First-principles data

MgBaSi (space group Pnma)
functional: r²SCAN+rVV10
calculated band-gap energy: 0.26 eV

CdKAs (space group P4/nmm)
functional: an optimally tuned hybrid (PBE-based)
optimally tuned short-range exact-exchange fraction: 23.0 %
mean-square spread of the Wannier orbital chosen for optimal tuning: 4.08 Å²

lutetium oxyiodide (space group P4/nmm), atoms: as cut
functional: G0W0@r²SCAN
calculated E$_g$^G₀W₀: 5.12 eV

(11$\bar{2}$0)-oriented Rh$_2$Mg$_3$Li surface (space group P$\bar{3}$m1)
functional: DFT-r2SCAN
work function: 3.98 eV

Mn$_{23}$GeF$_{48}$ (space group P1)
functional: r²SCAN+U
maximum local moment m$_{max}$: 4.26 μB
magnetisation μ$_{0M}$: 0.06 T
min(E$_{non}$-FM) − E$_{FM}$: -17 meV per magnetic atom

Hf$_4$ON (space group P2$_1$/c), neutral N vacancy, N-rich
functional: DFT-r2SCAN
formation enthalpy: 3.74 eV

CaAg2Zn3 (space group P6/mmm), neutral Ca vacancy, Ca-rich
functional: DFT-PBEsol
formation enthalpy: 2.74 eV

ThReB4 (space group Cmmm)
functional: r²SCAN+rVV10
formation energy per atom: -0.59 eV atom⁻¹

(010)-oriented InNi$_2$Tb$_2$ surface (space group Cmmm), no spin
functional: DFT-r2SCAN
surface formation energy: 1.23 J/m²

Y4Ga2N (space group I4/mmm)
functional: DFT-r2SCAN
elastic shear modulus: 42 GPa
tensile modulus: 107 GPa

MgSb$_2$Te$_4$ (space group R$\bar{3}$m)
functional: r²SCAN+rVV10
mean atomic volume: 31.2 Å³ per atom

(0001)-oriented Hf$_3$SiC$_2$ surface (space group P6$_3$/mmc)
functional: DFT-r2SCAN
surface formation energy: 2.46 J/m²

Ti$_4$LiN$_4$ (space group I4/m)
functional: r²SCAN+rVV10
mean atomic volume: 10.4 Å³ per atom

HgAu$_2$Ca$_2$ (space group P4/mbm)
functional: r²SCAN+rVV10
magnetic moment per atom: 0.00 μB/atom

GaLiSi$_2$O$_6$ (space group C2/c)
functional: the study of doping limits (r²SCAN, against HSE06's band edges)
n-type doping limit below the conduction band minimum: 1.58 eV
E$_F$ − E$_V$ at the p-type doping limit: 1.64 eV

La2Ga3Sn3 (space group Pmmm)
functional: DFT-r2SCAN
magnetic moment per atom: 0.00 μB/atom